DFT results

The point defect Co<sub>Cu</sub> in Al<sub>10</sub>Cu<sub>2</sub>Pt<sub>3</sub> (#139) (1 in 4) was studied in N12, where its ΔE<sub>sub</sub> equals -0.67 eV.
The point defect Sb<sub>Te</sub> in Ga<sub>2</sub>S<sub>2</sub>Te (#109) (1 in 8) was studied in HSE06, where its ΔE<sub>sub</sub> equals 1.33 eV.
The point defect Zr<sub>Y</sub> (14-fold site) in BiZn<sub>2</sub>Y<sub>5</sub> (#140) (1 in 20) was studied in optPBE-vdW (remark: doubtful: it includes the strain energy of another functional's geometry), where its ΔE<sub>sub</sub> equals 0.74 eV.
Within PET-OMat-S (machine-learned potential), the point defect Mn<sub>Ge</sub> in Ti<sub>5</sub>Ge<sub>3</sub> (#193) (1 in 12) is found to have a ΔE<sub>sub</sub> of 1.93 eV.
Within MACE-MPA-0 (machine-learned potential), the point defect Co<sub>Cr</sub> (next to 8 Cr) in Cr<sub>5</sub>V<sub>3</sub> (#229) (1 in 20) is found to have a ΔE<sub>sub</sub> of 0.57 eV.
Within r2SCAN, the point defect Mg<sub>Cu</sub> in InCuTe<sub>2</sub> (#31) (1 in 8) (remark: doubtful) is found to have a ΔE<sub>sub</sub> of -0.93 eV.
Within HSE06, the point defect Ge<sub>N</sub> (site 2 of 2) in wurtzite-derived ZnSiN<sub>2</sub> (1 in 16) is found to have a ΔE<sub>sub</sub> of 6.64 eV.
Within LDA, Cl substituting for O in Mg3ZnO4 (P-43m) (1 in 16) (remark: doubtful: it includes the strain energy of another functional's geometry) is found to have a ΔE<sub>sub</sub> of 3.72 eV.
Within HSE06, the point defect Cu<sub>Ni</sub> in Al<sub>5</sub>NiIrRu<sub>3</sub> (#99) (1 in 4) is found to have a ΔE<sub>sub</sub> of 0.53 eV.
The point defect S<sub>Br</sub> in LiBr (#136) (1 in 16) was studied in PBEsol, where its ΔE<sub>sub</sub> equals 2.97 eV.
Al substituting for Sn in AuInSn (P42/mmc) (1 in 8) was studied in r2SCAN (remark: doubtful), where its ΔE<sub>sub</sub> equals -0.28 eV.
Within PET-MAD-S 1.6 (machine-learned potential), the point defect P<sub>Te</sub> (next to 4 Cd) in HgCd<sub>3</sub>SeTe<sub>3</sub> (#156) (1 in 12) is found to have a ΔE<sub>sub</sub> of 1.31 eV.
Within PBEsol, the point defect Bi<sub>Nb</sub> in NbCs<sub>2</sub>Br<sub>2</sub>I<sub>4</sub> (#139) (1 in 4) is found to have a ΔE<sub>sub</sub> of 0.05 eV.
Within PET-MAD-S 1.6 (machine-learned potential), the point defect Ge<sub>Ga</sub> in Ga<sub>2</sub>FeZr<sub>6</sub> (#189) (1 in 6) is found to have a ΔE<sub>sub</sub> of -0.66 eV.
Within HSE06, the point defect Pt<sub>Pd</sub> (site 2 of 4) in Zn<sub>2</sub>Pd<sub>9</sub>W (#123) (1 in 36) is found to have a ΔE<sub>sub</sub> of 0.00 eV.
Within r2SCAN+SOC, the point defect Si<sub>Ge</sub> (site 2 of 3) in ScGe<sub>2</sub> (#15) (1 in 32) (remark: doubtful: it includes the strain energy of another functional's geometry) is found to have a ΔE<sub>sub</sub> of 0.17 eV.
Within LDA, the point defect Ni<sub>Ta</sub> in Ta (#229) (1 in 32) (remark: doubtful: it includes the strain energy of another functional's geometry) is found to have a ΔE<sub>sub</sub> of 0.08 eV.
Within HSE06, the point defect Cl<sub>S</sub> (site 4 of 4) in GaIn<sub>3</sub>S<sub>4</sub>Te<sub>2</sub> (#8) (1 in 12) is found to have a ΔE<sub>sub</sub> of 0.20 eV.
The point defect Fe<sub>Ca</sub> in Ti<sub>2</sub>CaO<sub>4</sub> (#63) (1 in 6) was studied in r2SCAN (remark: doubtful: the cells may be in different spin or electronic states, so their differences needn't come from the stated change), where its ΔE<sub>sub</sub> equals 4.56 eV.
Within r2SCAN, a bismuth substitutional on aluminum in NiAs-type AlAs (P63/mmc) (1 out of 18) is found to have a ΔE<sub>sub</sub> of 1.98 eV.
Within r2SCAN, the point defect I<sub>Se</sub> in Fr<sub>3</sub>TeSe (#143) (1 in 6) (remark: doubtful: a missing or small moment may come from starting with too little spin, or none) is found to have a ΔE<sub>sub</sub> of -0.13 eV.
Within mBEEF, the point defect As<sub>Si</sub> (6-fold site) in MoTaSi (#189) (1 in 9) (remark: doubtful: it includes the strain energy of another functional's geometry) is found to have a ΔE<sub>sub</sub> of 0.33 eV.
Within PBEsol, the point defect Ta<sub>Y</sub> in B2 InY (#221) (1 in 16) is found to have a ΔE<sub>sub</sub> of 2.83 eV.
The point defect Sb<sub>Pt</sub> (next to 2 Cu and 10 Pt) in CuPt<sub>7</sub> (#225) (1 in 28) was studied in PET-OMat-S (machine-learned potential), where its ΔE<sub>sub</sub> equals -0.44 eV.